* SiO2 glass of ordinary density modelled by the bond-switching method, one CO2 molecule: transition-state theory on r2SCAN+rVV10 (remark: not checked against measurements; the glass is a bond-switching model; may hold only below about 10^4 Pa; uncertain by an order of magnitude or more; a real film may be far more permeable) 5-cell median of log₁₀ permeability at 25 °C in the dilute limit, with permeability in mol·m/(m²·s·Pa) -26.3
* non-crystalline SiBCN with 8 atom % H (represented by Si28B24N54C8H10), one Kr atom: transition-state theory on r2SCAN on r2SCAN+rVV10 geometries (remark: not checked against measurements; the glass is a bond-switching model; uncertain by an order of magnitude or more; a real film may be far more permeable) 5-cell median of log₁₀ permeability at 200 °C in the dilute limit, with permeability in mol·m/(m²·s·Pa) -41.4, 5-cell median of log₁₀ permeability at 400 °C in the dilute limit, with permeability in mol·m/(m²·s·Pa) -33.4